DFT-PBEsol gives RuSb2Y (space group P4/nmm) a D(E) averaged from about 0.2 eV below to about 0.2 eV above EF of 0.410 states/eV per atom, a Hill shear modulus of 49.81 GPa, an E_Hill of 126.1 GPa, an elastic stiffness coefficient c11 of 161.4 GPa, an elastic stiffness coefficient c12 of 80.95 GPa and an elastic stiffness coefficient c13 of 52.08 GPa.
optPBE-vdW gives the O4RuZn (001) surface (space group P2/c) (film thickness 10.0 Å) a D(E) averaged from about 0.2 eV below to about 0.2 eV above EF of 0.582 states/eV per atom.
DFT-r2SCAN predicts that the AlAu4 (010) surface (space group Cmmm) (film thickness 14.6 Å) has a D(E) averaged from about 0.2 eV below to about 0.2 eV above EF of 0.347 states/eV per atom.
DFT-HSE06 gives the (100) surface of YZrAs (space group P4/nmm) (8.1 Å film) a D(E) averaged from about 0.2 eV below to about 0.2 eV above EF of 0.848 states/eV per atom.
r2SCAN+rVV10 predicts that Co2Ir2Ru (space group R-3m) has a D(E) averaged from about 0.2 eV below to about 0.2 eV above EF of 1.079 states/eV per atom, a spin polarization near EF of -15.48 % and a highest spin magnetic moment among all atomic sites of 1.998 μ_B.
DFT-PBEsol predicts that Fe3LaTa2 (space group P4/mmm) has a D(E) averaged from about 0.2 eV below to about 0.2 eV above EF of 0.805 states/eV per atom, a Hill shear modulus of 61.56 GPa, an E_Hill of 164.4 GPa, an elastic stiffness coefficient c11 of 311.9 GPa, an elastic stiffness coefficient c12 of 111.6 GPa and an elastic stiffness coefficient c13 of 87.62 GPa.
DFT-r2SCAN gives the BiIrSe (010) surface (space group P21/c) (film thickness 9.5 Å) a D(E) averaged from about 0.2 eV below to about 0.2 eV above EF of 0.597 states/eV per atom.
DFT-PBEsol predicts that the Fe3GaNi4 (100) surface (space group I4/mmm) (film thickness 3.5 Å) has a D(E) averaged from about 0.2 eV below to about 0.2 eV above EF of 0.891 states/eV per atom, a spin polarization near EF of -53.24 % and a highest spin magnetic moment among all atomic sites of 2.980 μ_B.
r2SCAN+rVV10 gives the paramontroseite vanadium(IV) oxide (100) surface (film thickness 18.5 Å) a D(E) averaged from about 0.2 eV below to about 0.2 eV above EF of 0.292 states/eV per atom, a spin polarization near EF of 100 % and a highest spin magnetic moment among all atomic sites of 1.000 μ_B.
HISS+SOC predicts that the C3TaVW (11-20) surface (space group P3m1) (film thickness 7.6 Å) has a D(E) averaged from about 0.2 eV below to about 0.2 eV above EF of 0.284 states/eV per atom.
r2SCAN+SOC predicts that the In4PtSc5 (101) surface (space group P4/mmm) (film thickness 9.6 Å) has a D(E) averaged from about 0.2 eV below to about 0.2 eV above EF of 0.788 states/eV per atom.
DFT-PBEsol predicts that a (0001)-cut slab of Ca2Mg4Zn (~15 Å thick, indexed on the ordered crystal's axes, outermost Mg replaced by Li) has a D(E) averaged from about 0.2 eV below to about 0.2 eV above EF of 0.629 states/eV per atom.
r2SCAN+D3(BJ) predicts that an isolated sheet of Nb2S5SeW (space group Cm) (2-layer stack) has a D(E) averaged from about 0.2 eV below to about 0.2 eV above EF of 0.615 states/eV per atom.
DFT-HSE06 gives the CuInPdTi (110) surface (space group F-43m) (film thickness 4.4 Å) a D(E) averaged from about 0.2 eV below to about 0.2 eV above EF of 0.549 states/eV per atom.
DFT (LDA) gives the (110) surface of Y2NiZn (space group Fm-3m) (7.3 Å film) a D(E) averaged from about 0.2 eV below to about 0.2 eV above EF of 0.885 states/eV per atom.
DFT-r2SCAN gives the Pt5Rh4 (100) surface (space group I4/mmm) (film thickness 8.2 Å) a D(E) averaged from about 0.2 eV below to about 0.2 eV above EF of 1.784 states/eV per atom.
DFT-r2SCAN predicts that a (110)-cut slab of ErZn (thickness ~7 Å, La replacing the outermost Er atoms) has a D(E) averaged from about 0.2 eV below to about 0.2 eV above EF of 1.000 states/eV per atom, a spin polarization near EF of -18.27 % and a highest spin magnetic moment among all atomic sites of 2.862 μ_B.
HSE12s predicts that an isolated sheet of Hf2SSe5Ta (space group Cm) (2-layer stack) has a D(E) averaged from about 0.2 eV below to about 0.2 eV above EF of 0.271 states/eV per atom.
DFT-HSE06 gives the Ba3Ga2Pd2 (100) surface (space group Immm) (film thickness 4.3 Å) a D(E) averaged from about 0.2 eV below to about 0.2 eV above EF of 0.534 states/eV per atom.
DFT-PBEsol gives the Fe3MnPdPt (110) surface (space group Pmm2) (film thickness 4.3 Å) a D(E) averaged from about 0.2 eV below to about 0.2 eV above EF of 0.981 states/eV per atom, a spin polarization near EF of -52.30 % and a highest spin magnetic moment among all atomic sites of 3.757 μ_B.
DFT-r2SCAN predicts that the TiW8 (110) surface (space group I4/mmm) (film thickness 6.7 Å) has a D(E) averaged from about 0.2 eV below to about 0.2 eV above EF of 0.851 states/eV per atom.
DFT-PBEsol gives the (010) surface of Ti4CuSi4 (space group C2/m) (5.4 Å film) a D(E) averaged from about 0.2 eV below to about 0.2 eV above EF of 1.044 states/eV per atom.
r2SCAN+SOC gives the CN2Zr6 (10-10) surface (space group P-31m) (film thickness 4.9 Å) a D(E) averaged from about 0.2 eV below to about 0.2 eV above EF of 0.820 states/eV per atom.
DFT-r2SCAN predicts that the IrNi2Rh (100) surface (space group I-4m2) (film thickness 3.6 Å) has a D(E) averaged from about 0.2 eV below to about 0.2 eV above EF of 1.851 states/eV per atom.
DFT-PBEsol gives the Cr2FeSe4 (010) surface (space group C2/m) (film thickness 5.4 Å) (remark: doubtful) a D(E) averaged from about 0.2 eV below to about 0.2 eV above EF of 0.562 states/eV per atom, a spin polarization near EF of -21.46 % and a highest spin magnetic moment among all atomic sites of 2.409 μ_B.
rev-vdW-DF2 gives the (100) surface of Pd4Ge (space group Cmmm) (6.0 Å film) (remark: doubtful) a D(E) averaged from about 0.2 eV below to about 0.2 eV above EF of 0.550 states/eV per atom.
HISS gives Ni2P2Yb (space group I4/mmm) a D(E) averaged from about 0.2 eV below to about 0.2 eV above EF of 0.278 states/eV per atom.
DFT-HSE06 gives the (110) surface of TiWCr2N2 (space group P4mm) (8.3 Å film) a D(E) averaged from about 0.2 eV below to about 0.2 eV above EF of 0.268 states/eV per atom.
DFT-PBEsol gives the SbY2 (100) surface (space group I4/mmm) (film thickness 6.6 Å) a D(E) averaged from about 0.2 eV below to about 0.2 eV above EF of 1.295 states/eV per atom.
DFT (LDA) gives the Mo2NiRu3 (11-20) surface (space group P-6m2) (film thickness 6.8 Å) a D(E) averaged from about 0.2 eV below to about 0.2 eV above EF of 1.127 states/eV per atom.
HSEsol gives the (100) surface of Fe2PtNi (space group I-4m2) (7.3 Å film) a D(E) averaged from about 0.2 eV below to about 0.2 eV above EF of 0.265 states/eV per atom, a spin polarization near EF of -13.84 % and a highest spin magnetic moment among all atomic sites of 3.391 μ_B.
DFT-HSE06 gives the (110) surface of Nb5Mo (space group P4/mmm) (9.2 Å film) a D(E) averaged from about 0.2 eV below to about 0.2 eV above EF of 0.795 states/eV per atom.